Relaxed structures from a DFT study of interstitial Fe at the 30° Shockley partial in Ge (Fd-3m)

They can include metastable forms and reference structures, such as a clean host or a free molecule. Learned potentials proposed many of the starting structures, and made any amorphous part.

The defect in the dipole's cell (FeGe576, charge -1, net moment 3 μB), relaxed in r2SCAN:
577
Lattice="21.4749 -19.7064 0.976 20.3655 19.7064 -0.8394 0 0 16.0607" pbc="T T T"
Ge 12.511 9.426 -0.333
Ge 28.769 10.247 -0.28
Ge 17.221 6.144 -0.159
Ge 26.492 6.959 -0.183
Ge 26.469 9.408 -0.193
Ge 14.849 10.244 -0.215
Ge 14.873 12.717 -0.197
Ge 17.276 3.685 -0.089
Ge 24.242 3.68 -0.072
Ge 24.187 6.135 -0.13
Ge 19.544 6.957 -0.13
Ge 19.523 9.415 -0.147
Ge 21.843 10.232 -0.142
Ge 21.851 12.69 -0.113
Ge 17.217 13.518 -0.123
Ge 24.166 13.511 -0.14
Ge 24.205 15.968 -0.074
Ge 21.939 2.857 -0.046
Ge 17.277 15.979 -0.05
Ge 19.62 16.807 -0.021
Ge 19.747 -0.418 0.091
Ge 15.196 0.403 0.078
Ge 22.047 0.401 0.067
Ge 19.886 -2.873 0.198
Ge 12.933 -0.432 0.158
Ge 12.967 -2.904 0.291
Ge 26.872 -2.871 0.281
Ge 29.324 -6.951 0.435
Ge 10.744 -6.307 0.464
Ge 31.66 -6.091 0.538
Ge 10.738 -3.9 0.463
Ge 31.659 -3.598 0.479
Ge 8.407 -7.028 0.586
Ge 6.141 -2.895 0.705
Ge 34.031 -2.818 0.871
Ge 6.208 -0.41 0.879
Ge 3.954 0.427 0.976
Ge 41.305 -0.427 1.114
Ge 39.022 0.411 1.168
Ge 4.232 2.886 1.206
Ge 34.295 -0.365 1.321
Ge 6.601 3.687 1.286
Ge 6.646 6.154 1.374
Ge 34.557 3.749 1.484
Ge 34.577 6.19 1.538
Ge 8.995 6.94 1.586
Ge 11.345 10.271 1.648
Ge 32.24 3.007 1.705
Ge 29.937 7.04 1.702
Ge 29.93 9.47 1.714
Ge 9.6 -0.656 1.798
Ge 11.433 2.809 1.759
Ge 13.753 3.67 1.837
Ge 13.71 6.137 1.752
Ge 27.656 6.157 1.82
Ge 16.038 6.96 1.831
Ge 16.026 9.424 1.806
Ge 25.31 10.226 1.824
Ge 25.31 12.676 1.849
Ge 18.454 2.861 1.944
Ge 25.407 2.867 1.943
Ge 20.766 3.679 1.949
Ge 27.7 3.701 1.872
Ge 20.709 6.135 1.888
Ge 23.022 6.953 1.877
Ge 22.999 9.408 1.863
Ge 18.357 10.235 1.857
Ge 18.374 12.697 1.886
Ge 20.701 13.515 1.905
Ge 30.084 -0.389 2.031
Ge 20.754 15.974 1.977
Ge 23.077 16.804 1.959
Ge 16.284 -0.422 2.138
Ge 23.218 -0.421 2.087
Ge 11.748 0.382 2.138
Ge 18.583 0.406 2.096
Ge 25.503 0.409 2.063
Ge 18.764 -16.822 2.191
Ge 21.085 -15.99 2.174
Ge 21.06 -3.695 2.218
Ge 16.418 -2.878 2.231
Ge 23.37 -2.875 2.225
Ge 21.135 -13.531 2.251
Ge 16.517 -12.696 2.307
Ge 23.46 -12.711 2.269
Ge 16.518 -10.245 2.336
Ge 23.476 -10.249 2.302
Ge 18.829 -9.425 2.297
Ge 18.806 -6.971 2.285
Ge 25.794 -6.97 2.331
Ge 21.118 -6.151 2.276
Ge 14.126 -3.713 2.296
Ge 28.078 -3.679 2.331
Ge 25.805 -9.434 2.351
Ge 14.169 -6.167 2.351
Ge 28.122 -6.146 2.413
Ge 9.58 -3.012 2.437
Ge 30.398 -2.817 2.41
Ge 32.25 0.642 2.351
Ge 30.491 -10.28 2.518
Ge 11.89 -9.461 2.462
Ge 11.878 -7.023 2.485
Ge 32.841 -6.949 2.579
Ge 7.251 -6.218 2.614
Ge 7.274 -3.779 2.658
Ge 35.19 -6.156 2.78
Ge 7.579 0.372 2.807
Ge 35.234 -3.687 2.857
Ge 37.609 -2.895 2.945
Ge 2.847 -0.429 2.977
Ge 0.569 0.415 3.034
Ge 37.908 -0.438 3.171
Ge 35.65 0.39 3.263
Ge 7.799 2.821 3.276
Ge 35.694 2.876 3.442
Ge 10.174 6.079 3.63
Ge 33.425 7.003 3.567
Ge 10.17 3.583 3.692
Ge 31.098 3.881 3.694
Ge 31.085 6.289 3.701
Ge 12.509 6.938 3.732
Ge 12.513 9.422 3.685
Ge 28.776 10.255 3.745
Ge 26.495 6.97 3.833
Ge 26.471 9.421 3.823
Ge 14.851 10.239 3.802
Ge 14.873 12.71 3.824
Ge 14.947 2.853 3.89
Ge 28.865 2.891 3.876
Ge 17.269 3.679 3.93
Ge 24.242 3.685 3.944
Ge 17.215 6.14 3.858
Ge 24.19 6.141 3.886
Ge 19.538 6.955 3.888
Ge 19.522 9.414 3.869
Ge 21.843 10.233 3.874
Ge 21.857 12.692 3.902
Ge 17.214 13.516 3.897
Ge 24.176 13.513 3.875
Ge 24.224 15.972 3.939
Ge 28.91 0.418 4.019
Ge 21.94 2.861 3.97
Ge 17.271 15.977 3.976
Ge 19.61 16.805 4
Ge 19.774 -0.417 4.102
Ge 26.639 -0.412 4.098
Ge 15.074 0.401 4.128
Ge 22.064 0.405 4.084
Ge 22.223 -16.819 4.172
Ge 17.63 -15.986 4.223
Ge 24.56 -15.988 4.199
Ge 17.588 -3.7 4.239
Ge 19.889 -2.873 4.214
Ge 12.767 -0.457 4.237
Ge 17.666 -13.529 4.294
Ge 24.618 -13.527 4.28
Ge 19.981 -12.706 4.268
Ge 26.957 -12.715 4.347
Ge 19.989 -10.247 4.301
Ge 22.308 -9.429 4.306
Ge 15.34 -6.977 4.347
Ge 22.288 -6.97 4.292
Ge 17.644 -6.154 4.294
Ge 24.61 -6.155 4.322
Ge 24.555 -3.696 4.256
Ge 12.969 -2.904 4.314
Ge 26.87 -2.862 4.298
Ge 13.063 -10.271 4.435
Ge 26.983 -10.245 4.373
Ge 15.361 -9.427 4.353
Ge 29.332 -6.946 4.448
Ge 29.323 -9.43 4.495
Ge 10.696 -6.173 4.49
Ge 31.671 -6.09 4.545
Ge 10.681 -3.711 4.496
Ge 31.683 -3.595 4.483
Ge 8.398 -7.01 4.61
Ge 6.185 -2.929 4.714
Ge 6.403 -0.461 4.83
Ge 34.077 -2.85 4.869
Ge 4.103 0.405 4.946
Ge 32.305 0.642 4.922
Ge 34.454 -0.414 5.236
Ge 41.257 -0.429 5.162
Ge 38.982 0.412 5.227
Ge 4.254 2.875 5.211
Ge 6.615 3.678 5.282
Ge 6.655 6.149 5.379
Ge 34.585 3.77 5.473
Ge 34.587 6.207 5.549
Ge 32.286 2.993 5.6
Ge 9 6.939 5.596
Ge 29.943 7.027 5.74
Ge 29.935 9.46 5.74
Ge 11.344 10.273 5.661
Ge 11.402 2.791 5.789
Ge 13.698 6.124 5.773
Ge 27.655 6.157 5.834
Ge 16.03 6.952 5.849
Ge 16.023 9.418 5.824
Ge 25.308 10.224 5.843
Ge 30.269 -0.357 5.948
Ge 13.735 3.652 5.859
Ge 27.698 3.703 5.879
Ge 20.711 6.137 5.903
Ge 23.023 6.953 5.894
Ge 22.997 9.407 5.88
Ge 18.355 10.231 5.874
Ge 18.375 12.693 5.902
Ge 25.304 12.673 5.873
Ge 20.703 13.515 5.918
Ge 18.458 2.862 5.959
Ge 25.406 2.867 5.958
Ge 20.768 3.68 5.965
Ge 20.759 15.975 5.989
Ge 23.085 16.807 5.968
Ge 16.319 -0.423 6.11
Ge 23.213 -0.42 6.116
Ge 18.606 0.408 6.088
Ge 25.5 0.411 6.094
Ge 18.757 -16.819 6.213
Ge 21.08 -15.986 6.195
Ge 21.06 -3.694 6.235
Ge 16.422 -2.879 6.239
Ge 23.37 -2.874 6.242
Ge 21.132 -13.527 6.269
Ge 16.527 -12.689 6.317
Ge 23.457 -12.703 6.287
Ge 23.478 -10.241 6.318
Ge 18.832 -9.422 6.314
Ge 18.806 -6.968 6.305
Ge 25.804 -6.959 6.345
Ge 21.118 -6.15 6.293
Ge 14.131 -3.717 6.318
Ge 28.103 -3.657 6.34
Ge 11.574 0.355 6.262
Ge 16.522 -10.239 6.35
Ge 11.892 -9.467 6.446
Ge 25.809 -9.425 6.368
Ge 11.882 -7.03 6.447
Ge 14.174 -6.171 6.359
Ge 28.136 -6.13 6.424
Ge 30.438 -2.795 6.411
Ge 30.492 -10.28 6.531
Ge 32.836 -6.947 6.596
Ge 7.244 -6.223 6.646
Ge 9.547 -3.002 6.588
Ge 7.252 -3.787 6.713
Ge 35.186 -6.165 6.801
Ge 35.231 -3.699 6.887
Ge 2.901 -0.425 6.94
Ge 7.395 0.412 6.931
Ge 37.593 -2.89 6.967
Ge 0.616 0.414 7.013
Ge 37.794 -0.422 7.209
Ge 9.53 -0.65 7.264
Ge 35.512 0.439 7.296
Ge 7.763 2.845 7.31
Ge 35.664 2.907 7.463
Ge 10.164 6.085 7.65
Ge 33.426 7.01 7.58
Ge 10.152 3.591 7.713
Ge 31.152 3.726 7.673
Ge 31.127 6.176 7.694
Ge 12.502 6.942 7.748
Ge 12.51 9.426 7.7
Ge 26.469 9.409 7.839
Ge 14.85 10.24 7.819
Ge 28.773 10.241 7.764
Ge 14.873 12.71 7.844
Ge 14.961 2.852 7.903
Ge 28.871 2.891 7.875
Ge 17.275 3.686 7.944
Ge 17.22 6.145 7.874
Ge 24.187 6.136 7.903
Ge 19.542 6.958 7.903
Ge 26.494 6.96 7.85
Ge 19.522 9.416 7.886
Ge 21.842 10.233 7.891
Ge 21.849 12.691 7.92
Ge 17.215 13.519 7.909
Ge 24.165 13.512 7.893
Ge 29.053 0.439 7.96
Ge 21.94 2.857 7.986
Ge 24.242 3.681 7.96
Ge 17.274 15.98 7.989
Ge 24.204 15.969 7.959
Ge 19.617 16.808 8.012
Ge 19.749 -0.418 8.129
Ge 26.75 -0.406 8.069
Ge 15.194 0.403 8.112
Ge 22.051 0.402 8.111
Ge 22.232 -16.819 8.182
Ge 17.617 -15.987 8.243
Ge 24.57 -15.991 8.203
Ge 19.886 -2.873 8.231
Ge 12.931 -0.433 8.191
Ge 17.66 -13.528 8.313
Ge 24.622 -13.529 8.288
Ge 19.977 -12.706 8.286
Ge 19.99 -10.247 8.317
Ge 22.31 -9.426 8.322
Ge 22.295 -6.967 8.306
Ge 17.636 -6.152 8.311
Ge 24.617 -6.149 8.335
Ge 17.583 -3.696 8.257
Ge 24.566 -3.689 8.267
Ge 12.966 -2.904 8.323
Ge 26.887 -2.859 8.308
Ge 26.963 -12.723 8.356
Ge 26.985 -10.25 8.386
Ge 15.357 -9.432 8.37
Ge 15.33 -6.981 8.364
Ge 13.046 -10.25 8.45
Ge 29.322 -9.431 8.509
Ge 29.329 -6.946 8.463
Ge 10.744 -6.308 8.496
Ge 10.738 -3.901 8.495
Ge 31.674 -3.59 8.503
Ge 8.409 -7.032 8.624
Ge 31.664 -6.086 8.563
Ge 6.139 -2.894 8.739
Ge 34.058 -2.845 8.886
Ge 6.207 -0.409 8.912
Ge 3.953 0.428 9.009
Ge 41.29 -0.426 9.147
Ge 39.002 0.41 9.21
Ge 4.231 2.886 9.238
Ge 34.336 -0.402 9.262
Ge 6.6 3.687 9.317
Ge 6.645 6.154 9.404
Ge 34.558 3.762 9.51
Ge 34.579 6.199 9.565
Ge 8.994 6.942 9.616
Ge 32.266 2.956 9.683
Ge 29.968 6.982 9.729
Ge 29.946 9.427 9.742
Ge 11.341 10.276 9.678
Ge 9.599 -0.656 9.83
Ge 11.432 2.81 9.79
Ge 13.709 6.138 9.783
Ge 27.667 6.148 9.845
Ge 16.024 9.425 9.842
Ge 13.752 3.671 9.868
Ge 27.713 3.696 9.894
Ge 20.71 6.135 9.92
Ge 16.037 6.961 9.864
Ge 23.024 6.952 9.91
Ge 22.999 9.407 9.894
Ge 18.355 10.237 9.889
Ge 25.311 10.224 9.856
Ge 18.371 12.698 9.919
Ge 25.311 12.674 9.88
Ge 20.698 13.517 9.937
Ge 30.174 -0.382 10.011
Ge 18.455 2.861 9.976
Ge 25.421 2.862 9.967
Ge 20.768 3.678 9.981
Ge 20.751 15.975 10.01
Ge 23.074 16.805 9.991
Ge 23.267 -0.418 10.111
Ge 18.583 0.406 10.13
Ge 25.574 0.406 10.08
Ge 18.756 -16.822 10.226
Ge 21.08 -15.991 10.206
Ge 21.067 -3.691 10.247
Ge 16.284 -0.423 10.171
Ge 11.747 0.382 10.17
Ge 32.365 0.605 10.237
Ge 21.132 -13.531 10.283
Ge 16.52 -12.693 10.338
Ge 23.459 -12.711 10.299
Ge 23.477 -10.248 10.332
Ge 18.831 -9.423 10.327
Ge 18.81 -6.968 10.315
Ge 21.122 -6.148 10.305
Ge 14.126 -3.716 10.328
Ge 16.418 -2.879 10.262
Ge 23.381 -2.873 10.254
Ge 16.521 -10.243 10.366
Ge 25.806 -9.432 10.381
Ge 25.797 -6.968 10.36
Ge 14.169 -6.171 10.382
Ge 28.125 -6.143 10.441
Ge 28.092 -3.676 10.356
Ge 30.412 -2.813 10.437
Ge 30.489 -10.278 10.548
Ge 11.893 -9.468 10.493
Ge 11.878 -7.029 10.516
Ge 9.58 -3.013 10.469
Ge 32.833 -6.942 10.614
Ge 7.252 -6.218 10.647
Ge 7.275 -3.78 10.69
Ge 35.183 -6.153 10.816
Ge 7.579 0.374 10.838
Ge 35.224 -3.684 10.903
Ge 37.597 -2.889 10.98
Ge 2.839 -0.428 11.008
Ge 0.559 0.414 11.065
Ge 37.859 -0.428 11.213
Ge 35.585 0.398 11.277
Ge 7.799 2.823 11.307
Ge 35.67 2.878 11.474
Ge 33.427 6.993 11.601
Ge 10.17 3.585 11.722
Ge 31.131 3.78 11.715
Ge 10.173 6.082 11.661
Ge 31.11 6.214 11.744
Ge 12.51 9.427 11.715
Ge 12.508 6.941 11.762
Ge 14.847 10.247 11.836
Ge 28.785 10.236 11.767
Ge 14.947 2.853 11.92
Ge 28.867 2.889 11.905
Ge 17.215 6.139 11.889
Ge 24.197 6.135 11.914
Ge 19.538 6.955 11.918
Ge 26.504 6.961 11.861
Ge 19.521 9.414 11.899
Ge 26.476 9.412 11.852
Ge 21.842 10.233 11.904
Ge 14.866 12.72 11.862
Ge 21.856 12.692 11.931
Ge 17.21 13.519 11.928
Ge 24.176 13.513 11.904
Ge 29.012 0.43 12.027
Ge 21.949 2.859 11.997
Ge 17.269 3.679 11.96
Ge 24.253 3.679 11.971
Ge 17.263 15.979 12.008
Ge 24.224 15.972 11.968
Ge 19.603 16.807 12.032
Ge 19.79 -0.417 12.126
Ge 26.717 -0.414 12.131
Ge 22.088 0.404 12.104
Ge 22.217 -16.82 12.204
Ge 24.556 -15.989 12.229
Ge 19.893 -2.873 12.242
Ge 15.072 0.4 12.158
Ge 17.613 -15.99 12.256
Ge 17.66 -13.532 12.328
Ge 24.615 -13.528 12.31
Ge 19.976 -12.708 12.3
Ge 19.988 -10.248 12.331
Ge 22.308 -9.429 12.336
Ge 22.29 -6.969 12.322
Ge 17.645 -6.155 12.324
Ge 17.591 -3.7 12.269
Ge 24.564 -3.693 12.284
Ge 12.969 -2.906 12.344
Ge 26.884 -2.869 12.329
Ge 12.765 -0.458 12.268
Ge 26.955 -12.717 12.377
Ge 26.98 -10.248 12.403
Ge 15.36 -9.433 12.385
Ge 15.34 -6.982 12.377
Ge 24.613 -6.154 12.352
Ge 13.062 -10.28 12.467
Ge 29.319 -9.432 12.526
Ge 29.324 -6.95 12.479
Ge 10.697 -6.178 12.519
Ge 10.681 -3.715 12.526
Ge 31.67 -3.59 12.523
Ge 8.403 -7.024 12.635
Ge 31.656 -6.083 12.579
Fe 32.035 0.636 12.64
Ge 6.184 -2.926 12.742
Ge 34.044 -2.81 12.893
Ge 6.402 -0.459 12.859
Ge 4.101 0.406 12.974
Ge 41.242 -0.427 13.193
Ge 34.232 -0.344 13.213
Ge 4.253 2.876 13.24
Ge 38.961 0.41 13.259
Ge 6.614 3.679 13.312
Ge 6.655 6.149 13.409
Ge 34.557 3.753 13.518
Ge 34.579 6.191 13.587
Ge 9 6.941 13.626
Ge 32.275 2.916 13.71
Ge 11.342 10.278 13.693
Ge 11.402 2.792 13.819
Ge 13.698 6.125 13.802
Ge 29.954 7.006 13.766
Ge 29.938 9.444 13.764
Ge 13.734 3.653 13.888
Ge 27.705 3.695 13.918
Ge 20.713 6.135 13.931
Ge 27.661 6.15 13.866
Ge 16.03 6.952 13.879
Ge 23.026 6.951 13.92
Ge 16.022 9.419 13.853
Ge 22.999 9.405 13.907
Ge 18.355 10.232 13.903
Ge 25.31 10.221 13.87
Ge 18.375 12.694 13.93
Ge 25.305 12.67 13.9
Ge 20.703 13.515 13.947
Ge 18.461 2.861 13.986
Ge 25.412 2.862 13.99
Ge 20.772 3.679 13.992
Ge 20.76 15.975 14.016
Ge 23.086 16.807 13.996
Ge 16.322 -0.424 14.135
Ge 23.231 -0.42 14.138
Ge 30.2 -0.381 14.095
Ge 18.611 0.406 14.11
Ge 25.526 0.405 14.115
Ge 18.745 -16.822 14.245
Ge 21.07 -15.989 14.226
Ge 21.127 -13.531 14.3
Ge 23.452 -12.708 14.317
Ge 23.473 -10.248 14.348
Ge 18.83 -9.425 14.345
Ge 18.806 -6.97 14.335
Ge 21.119 -6.151 14.323
Ge 14.132 -3.719 14.348
Ge 21.062 -3.694 14.264
Ge 16.423 -2.88 14.268
Ge 23.373 -2.876 14.27
Ge 11.573 0.355 14.291
Ge 16.518 -12.696 14.353
Ge 16.52 -10.245 14.383
Ge 25.802 -9.434 14.398
Ge 25.793 -6.971 14.377
Ge 14.174 -6.173 14.389
Ge 28.087 -3.685 14.377
Ge 11.893 -9.472 14.478
Ge 11.883 -7.035 14.477
Ge 28.122 -6.15 14.459
Ge 30.405 -2.82 14.46
Ge 30.491 -10.278 14.562
Ge 32.831 -6.94 14.626
Ge 9.547 -3.002 14.617
Ge 7.245 -6.225 14.667
Ge 7.253 -3.789 14.738
Ge 35.174 -6.133 14.833
Ge 35.209 -3.655 14.914
Ge 32.379 0.635 14.944
Ge 37.587 -2.883 14.998
Ge 2.902 -0.425 14.967
Ge 0.617 0.414 15.037
Ge 7.396 0.412 14.96
Ge 37.78 -0.419 15.25
Ge 9.53 -0.65 15.292
Ge 35.469 0.405 15.31
Ge 7.764 2.846 15.34
Ge 35.652 2.881 15.497
Ge 33.421 7.01 15.617
Ge 10.153 3.591 15.743
Ge 31.132 3.775 15.733
Ge 10.165 6.086 15.68
Ge 31.109 6.215 15.763
Ge 12.503 6.941 15.778
Ge 14.962 2.852 15.931
Ge 28.866 2.889 15.926
Ge 28.958 0.427 16.041
Ge 26.681 -0.418 16.146
Ge 22.231 -16.82 16.21
Ge 24.569 -15.991 16.233
Ge 17.604 -15.995 16.278
Ge 17.655 -13.536 16.345
Ge 24.622 -13.53 16.317
Ge 19.973 -12.711 16.317
Ge 19.986 -10.252 16.348
Ge 22.289 -6.972 16.338
Ge 17.636 -6.152 16.341
Ge 17.583 -3.696 16.286
Ge 24.555 -3.697 16.301
Ge 26.962 -12.725 16.387
Ge 26.983 -10.253 16.416
Ge 15.356 -9.431 16.401
Ge 22.306 -9.431 16.353
Ge 15.331 -6.981 16.395
Ge 24.61 -6.156 16.367
Ge 13.047 -10.251 16.484
Ge 29.32 -9.435 16.541
